| Crystal | Case | Functional | Remark | Result |
|---|---|---|---|---|
| Ge(100)-2×1 with the dangling bond of every dimer atom saturated by one H | etch step (*Ge)Ge(OH)3 + H2O(g) → *GeH + Ge(OH)4(g) (H2O breaking the last Ge-Ge back bond; once the site has reacted with 2 H2O), cell area 1.28 nm² | RPBE//r²SCAN+rVV10 | r2SCAN+rVV10 missed its lab check on barriers | activation energy from the adsorbed state 1.58 eV; transition-state energy minus the sum of the isolated reactant energies 1.42 eV |
| (101)-oriented α-cristobalite SiO2 with 4.9 single surface silanol groups per square nanometer | etch step (*O)ZrF3 + HF(g) → *OH + ZrF4(g) (HF breaking the last Zr-O back bond; once the site has reacted with 2 HF; Zr in place of the reacting Si atom; the site also has a dative bond to *OH), cell area 1.63 nm² | r²SCAN+rVV10 | this method missed its lab check on barriers; the saddle may be that of another motion | activation energy from the adsorbed state 0.64 eV; transition-state energy minus the sum of the isolated reactant energies 0.04 eV; reverse activation barrier measured from an intermediate state 0.89 eV; overall reaction barrier, taken as the greatest climb from any state to a later one on the energy profile including desorption 1.76 eV |
| Si(110), with one H on each top Si atom | etch step (*Si)(*SiH)2Si(OH) + HF(g) → (*SiH)2SiF(OH) + *SiH (HF breaking the Si-Si back bond), 1.25 nm² cell | HSE06-D3(BJ)//r²SCAN+rVV10 with a CCSD(T) cluster correction | r2SCAN+rVV10 missed its lab check on barriers | activation energy from the adsorbed state 2.26 eV; transition-state energy minus the sum of the isolated reactant energies 1.87 eV; reverse barrier 2.76 eV |
| clean (10-10)-oriented GaN surface | reaction AsH3(g) → AsH2* + H* (dissociative adsorption; AsH2 goes to the Ga atom and H to the N atom) at two top atoms that face each other across a trough (bare Ga and bare N), 1.32 nm² supercell | ωB97M-V//r²SCAN+rVV10 | r2SCAN+rVV10 missed its lab check on barriers | activation energy from the adsorbed state 0.35 eV; ΔE‡ measured from the infinitely separated reactants -0.51 eV; reverse barrier 1.53 eV |
| (0001) surface of β-Si3N4 covered with NH2 (6.0 nm⁻²) and NH (6.0 nm⁻²) | reaction Si-N-H* + AlMe3 → Si-N-AlMe2* + CH4 (next cycle's ligand exchange; following N-H* + SiCl4 → N-SiCl3* + HCl and then N-SiCl3* + NH3 → N-SiCl2(NH2)* + HCl and then N-SiCl2(NH2)* + NH3 → N-SiCl(NH2)2* + HCl and then N-SiCl(NH2)2* + NH3 → N-Si(NH2)3* + HCl; the grafted Si is bonded to one NH of the surface), cell area 1.50 nm² | rev-vdW-DF2//r²SCAN+rVV10 | r2SCAN+rVV10 missed its lab check on barriers | activation energy from the adsorbed state 1.16 eV; energy of the activated complex with the isolated reactants taken as zero -0.28 eV; reverse activation energy relative to the adsorbed products 1.69 eV |
| Si0.5Ge0.5(100)-(2×1), with one H on each dimer atom | etch step (*Ge)(*Si)GeF2 + HF(g) → (*Ge)GeF3 + *SiH (HF breaking the Ge-Si back bond; once the site has reacted with 1 HF), at the Ge that starts bonded to F at 1.75, F at 1.77, Si at 2.39 and Ge at 2.43 Å, whose 2.39 Å bond breaks, 1.22 nm² cell | HSE06-D3(BJ)//r²SCAN+rVV10 | r2SCAN+rVV10 missed its lab check on barriers; one random arrangement of the alloy | activation energy from the adsorbed state 2.07 eV; transition-state energy minus the sum of the isolated reactant energies 1.70 eV; reverse barrier 1.80 eV |
| hydroxylated m-HfO2(-111), OH_t = 2.3 nm⁻² and OH_br = 2.3 nm⁻² (t = terminal, br = bridging) | reaction O-H* + SiMe3(NHSiMe3) → O-SiMe3* + SiMe3(NH2) (first ligand exchange), 1.31 nm² supercell | rev-vdW-DF2//r²SCAN+rVV10 | r2SCAN+rVV10 missed its lab check on barriers; a higher saddle may lie on the way; a more strongly bound state lies off this path; other bonds change too; the barrier may be largely the molecule's release from another site | activation energy from the adsorbed state 0.67 eV |